compound, symmetry, system, theory, result
TlSe-type InGaSe2, I4/mcm, +3.6% biaxial strain in the (001) plane, r²SCAN, mean atomic volume 28 Å3/atom
BeCd5Te6, P3m1, under biaxial strain of +2.4% in the (11-20) plane, GGA-PBEsol, calculated direct band gap 0.586 eV
Sc3AuO6, P-1, -, GGA-PBEsol, a-axis lattice constant 3.267 angstrom; unit-cell parameter b 5.272 angstrom; unit cell dimension c 6.751 angstrom; crystallographic density D_x 6.256 g/cm3; mean nearest-neighbor separation 2.027 angstrom
C2I4O2Pt2, C2/c, at 4 GPa, r2SCAN+rVV10, mean atomic volume 23 Å3/atom